{"compound": "Zr₃HfSi₈", "space_group": "Amm2, No. 38", "method": "PET-OMAD-S (machine-learned potential)", "remark": "without LO-TO splitting", "highest zone-center phonon frequency [cm-1]": 438}